When TcCoO<sub>3</sub> [R-3] is calculated with r2SCAN, the magnetic moment per atom is 0.0 μ_B/atom. When ordered Mg<sub>0.5</sub>Zn<sub>0.5</sub>Sn<sub>0.5</sub>Si<sub>0.5</sub>As<sub>2</sub> [I-4] (light: sun, lifetime: 1, gap: HSE06, bands: semilocal) is calculated with a photovoltaic cell's simulation (drift-diffusion, with HSE06's gap and AMSET on r²SCAN's bands), the solar cell efficiency is 19.1 %, the V<sub>oc</sub> under sunlight is 0.90 V, the short-circuit current per unit incident power under solar illumination is 264 mA/W and the fill factor under solar illumination is 81 %. We ran r2SCAN on RbBa3Ni2Ir2O12 [P-6m2] and found that its bulk modulus B is 109 GPa. When B<sub>4</sub>CN<sub>4</sub> [R-3c] is calculated with r2SCAN, the E<sub>form</sub> is -1.2 eV per atom.